Calculated properties

1. La4HfZr3O14 (R-3m, no. 166): revPBE mean electron effective mass 1.09 m_e